Calculated properties

GFN1-xTB (tight binding) gives Ag3CuCl4 (I-42m) (+2.4% biaxial strain in the (100) plane) (remark: without LO-TO splitting) a highest-frequency Γ mode without LO–TO splitting of 245 1/cm. r2SCAN meta-GGA predicts that rhombohedral Ga4BSb5 (R3m, rhombohedral) (same cell size and shape as Al4BSb5) (remark: without LO-TO splitting) has a highest-frequency Γ mode without LO–TO splitting of 538 1/cm. HSE06 hybrid DFT gives ZrSn2GeO8 (I-4) (remark: without LO-TO splitting) a highest-frequency Γ mode without LO–TO splitting of 768 1/cm. MACE-MPA-0 (machine-learned potential) gives trigonal In3BN3P (P3m1, trigonal) (remark: without LO-TO splitting) a highest-frequency Γ mode without LO–TO splitting of 741 1/cm.